When Sb replacing Be in α-BeO (defect charge +3, conc. 1E20 cm-3, w/o free-carrier scattering, directional avg.) is calculated with r2SCAN + T-matrix and Boltzmann transport (remark: this method missed its lab check on dopants that give free carriers; the defect's scattering is probably a little low; its structure depends on the supercell's size), the lattice thermal conductivity (LTC) at T = 200 K is 121 W/mK, the lattice thermal conductivity (LTC) at T = 400 K is 93.0 W/mK and the lattice thermal conductivity (LTC) at T = 600 K is 72.9 W/mK.
When interstitial Si in zinc-blende GaAs in F-43m (neutral, 1e20 defects/cm³) is calculated with r2SCAN + T-matrix and Boltzmann transport (remark: this method missed its lab check; its structure depends on the supercell's size), the lattice thermal conductivity (LTC) at T = 200 K is 19.4 W/mK, the lattice thermal conductivity (LTC) at T = 400 K is 12.6 W/mK and the lattice thermal conductivity (LTC) at T = 600 K is 9.44 W/mK.
We ran PBEsol (partly with r2SCAN force constants) + T-matrix and Boltzmann transport on Mn replacing Zn in B4 ZnO (orientation-averaged, defect charge +1, spin moment 4 μB, concentration 1·10²⁰ cm⁻³, neglecting scattering by free electrons and holes) (remark: the same calculation in r2SCAN missed its lab check on dopants that give free carriers; the defect's scattering is probably a little low; leaves out scattering by the defect's spin or reorientation; from a small supercell, whose images affect the defect strongly; sensitive to a small gap between the defect's levels) and found that its lattice thermal conductivity (LTC) at T = 200 K is 52.9 W/mK, its lattice thermal conductivity (LTC) at T = 400 K is 25.8 W/mK and its lattice thermal conductivity (LTC) at T = 600 K is 16.4 W/mK.
We ran r2SCAN + T-matrix and Boltzmann transport on Hf replacing In in wurtzite InN (defect charge +1, conc. 1E20 cm-3, w/o free-carrier scattering, directional avg.) (remark: this method missed its lab check on dopants that give free carriers; the defect's scattering is probably a little low) and found that its lattice thermal conductivity (LTC) at T = 200 K is 144 W/mK, its lattice thermal conductivity (LTC) at T = 400 K is 68.2 W/mK and its lattice thermal conductivity (LTC) at T = 600 K is 43.1 W/mK.
We ran r2SCAN + T-matrix and Boltzmann transport on W on Si's site in 3C-SiC in F-43m (charge +1, 1 unpaired electron, no free-carrier scattering, 1e20 defects/cm³) (remark: this method missed its lab check on dopants that give free carriers; the defect's scattering is probably a little low; leaves out scattering by the defect's spin or reorientation; the force constants are rough) and found that its lattice thermal conductivity (LTC) at T = 200 K is 179 W/mK, its lattice thermal conductivity (LTC) at T = 400 K is 128 W/mK and its lattice thermal conductivity (LTC) at T = 600 K is 98.5 W/mK.
When a Ni interstitial in bixbyite In2O3 (q = +4, defect density 1×10²⁰ cm⁻³, without phonon-carrier scattering) is calculated with PBEsol (partly with r2SCAN force constants) + T-matrix and Boltzmann transport (remark: the same calculation in r2SCAN missed its lab check on dopants that give free carriers; the defect's scattering is probably a little low), the lattice thermal conductivity (LTC) at T = 200 K is 10.1 W/mK, the lattice thermal conductivity (LTC) at T = 400 K is 5.96 W/mK and the lattice thermal conductivity (LTC) at T = 600 K is 4.47 W/mK.
When P replacing Zn in zinc-blende ZnTe (q = +1, defect density 1×10²⁰ cm⁻³, without phonon-carrier scattering) is calculated with PBEsol (partly with r2SCAN force constants) + T-matrix and Boltzmann transport (remark: the same calculation in r2SCAN missed its lab check on dopants that give free carriers; the defect's scattering is probably a little low; from a small supercell, whose images affect the defect strongly), the lattice thermal conductivity (LTC) at T = 200 K is 10.2 W/mK, the lattice thermal conductivity (LTC) at T = 400 K is 6.03 W/mK and the lattice thermal conductivity (LTC) at T = 600 K is 4.26 W/mK.
We ran PBEsol (partly with r2SCAN force constants) + T-matrix and Boltzmann transport on As replacing Si in β-Si3N4 in P63/m (charge state -3, off-site As (interstitial–vacancy-like), free-carrier scattering neglected, defect concentration 1×10²⁰ cm⁻³, directionally averaged) (remark: the same calculation in r2SCAN missed its lab check on dopants that give free carriers; the defect's scattering is probably a little low; this method makes the pure crystal's conductivity far too high) and found that its lattice thermal conductivity (LTC) at T = 200 K is 64.9 W/mK, its lattice thermal conductivity (LTC) at T = 400 K is 40.3 W/mK and its lattice thermal conductivity (LTC) at T = 600 K is 31.0 W/mK.
When Sr at a substitutional site in cubic diamond (C) (charge state +1, 3 unpaired electrons, free-carrier scattering neglected, defect concentration 1 × 10²⁰ cm⁻³) is calculated with HSE06 (partly with r2SCAN force constants) + T-matrix and Boltzmann transport (remark: the same calculation in r2SCAN missed its lab check on dopants that give free carriers; leaves out scattering by the defect's spin or reorientation; from a small supercell, whose images affect the defect strongly), the lattice thermal conductivity (LTC) at T = 200 K is 591 W/mK, the lattice thermal conductivity (LTC) at T = 400 K is 417 W/mK and the lattice thermal conductivity (LTC) at T = 600 K is 386 W/mK.
We ran HSE06 (partly with r2SCAN force constants) + T-matrix and Boltzmann transport on a Cu interstitial in sapphire (Al2O3) (defect charge +2, spin moment 1 μB, n_def = 1×10²⁰ cm⁻³, scattering by free carriers excluded, direction-averaged) (remark: the same calculation in r2SCAN missed its lab check on dopants that give free carriers; the defect's scattering is probably a little low; leaves out scattering by the defect's spin or reorientation) and found that its lattice thermal conductivity (LTC) at T = 200 K is 42.0 W/mK, its lattice thermal conductivity (LTC) at T = 400 K is 20.0 W/mK and its lattice thermal conductivity (LTC) at T = 600 K is 13.9 W/mK.
When Co on Sn's site in rutile SnO2 in P42/mnm (neutral, 1 unpaired electron, 1e20 defects/cm³, averaged over directions) is calculated with r2SCAN + T-matrix and Boltzmann transport (remark: this method missed its lab check; leaves out scattering by the defect's spin or reorientation), the lattice thermal conductivity (LTC) at T = 200 K is 61.2 W/mK, the lattice thermal conductivity (LTC) at T = 400 K is 29.0 W/mK and the lattice thermal conductivity (LTC) at T = 600 K is 19.0 W/mK.
We ran PBEsol (partly with r2SCAN force constants) + T-matrix and Boltzmann transport on Ta on Al's site in zinc-blende AlAs in F-43m (charge +2, no free-carrier scattering, 1e20 defects/cm³) (remark: the same calculation in r2SCAN missed its lab check on dopants that give free carriers; the defect's scattering is probably a little low; from a small supercell, whose images affect the defect strongly) and found that its lattice thermal conductivity (LTC) at T = 200 K is 27.7 W/mK, its lattice thermal conductivity (LTC) at T = 400 K is 17.2 W/mK and its lattice thermal conductivity (LTC) at T = 600 K is 12.8 W/mK.